According to PBE+D3(BJ), a neutral H interstitial in Cu3PS4 (Pmn21) (32-atom cell) (remark: doubtful) has a net magnetic moment of the simulation cell (spin only) of 0.406 μ_B and a largest atomic spin magnetic moment of 0.064 μ_B.
According to DFT (PBE), a neutral native nitrogen interstitial (N_i) in calcite-type NaNO3 (supercell size: 30 atoms) has a net magnetic moment of the simulation cell (spin only) of 1 μ_B and a largest atomic spin magnetic moment of 0.190 μ_B.
According to DFT (PBEsol), a phosphorus-for-sulfur substitution (P_S) in rhombohedral Cr2S3 (R-3, #148) (substituted fraction x = 1/18) has a net magnetic moment of the simulation cell (spin only) of 0.986 μ_B and a largest atomic spin magnetic moment of 2.449 μ_B.
At the DFT (PBEsol) level, a neutral native nitrogen interstitial (N_i) in tetragonal SiGe2N4 (I-42d, #122) (supercell size: 28 atoms) shows a net magnetic moment of the simulation cell (spin only) of 1 μ_B and a largest atomic spin magnetic moment of 0.300 μ_B.
According to DFT (PBE), a sulfur-for-chlorine substitution (S_Cl) in tetragonal MgCl2 (P4_2/mnm, #136) (-1% biaxial strain in the (001) plane, 1/16 doping) has a net magnetic moment of the simulation cell (spin only) of 1 μ_B and a largest atomic spin magnetic moment of 0.517 μ_B.
According to WC, a neutral nitrogen interstitial (N_i) in cubic Co3O4 (Fd-3m, #227) (supercell size: 28 atoms) (remark: doubtful: the moment doesn't fit the electron count, so bands are partly filled on this k-mesh) has a net magnetic moment of the simulation cell (spin only) of 0.619 μ_B and a largest atomic spin magnetic moment of 2.315 μ_B.
According to PBE+D3(BJ), P substituting for S in 2H-SnS2 (P-3m1) (under -1.6% of biaxial strain in the (0001) plane, 5.56% P) has a net magnetic moment of the simulation cell (spin only) of 1 μ_B and a largest atomic spin magnetic moment of 0.269 μ_B.
According to DFT (PBEsol), a cadmium-for-aluminum substitution (Cd_Al) in zinc-blende AlN (substituted fraction x = 1/27) has a net magnetic moment of the simulation cell (spin only) of 1 μ_B and a largest atomic spin magnetic moment of 0.066 μ_B.
At the rSCAN level, a neutral copper vacancy (V_Cu) in cubic PtCuNi (F-43m, #216) (supercell size: 24 atoms) shows a net magnetic moment of the simulation cell (spin only) of 9.453 μ_B and a largest atomic spin magnetic moment of 1.015 μ_B.
At the DFT (PBEsol) level, an aluminum-for-silicon substitution (Al_Si) in tetragonal CePd2Si2 (I4/mmm, #139) (-1.6% biaxial strain in the (001) plane, 1/10 doping) (remark: doubtful) shows a net magnetic moment of the simulation cell (spin only) of 1.058 μ_B.
At the HSE06 hybrid DFT level, Sb substituting for S in ZnCr2S4 (I41/amd) (1 in 16) shows a net magnetic moment of the simulation cell (spin only) of 23 μ_B and a largest atomic spin magnetic moment of 2.872 μ_B.
At the DFT (PBEsol) level, a neutral potassium vacancy (V_K) in α-KHF2 (supercell size: 32 atoms) shows a net magnetic moment of the simulation cell (spin only) of 1 μ_B and a largest atomic spin magnetic moment of 0.042 μ_B.